{"compound": "InGaZnO4 in a low-density amorphous state at 5.24 g/cm³", "system": "O atom (bonded to 4 In at 2.11 to 2.37 Å), defect-free, quenched sample 8", "method": "r2SCAN with semicore states", "remark": "such values missed their lab check; a learned potential made the glass", "electric quadrupole coupling constant C_Q of the O-17 nucleus [MHz]": -1.14}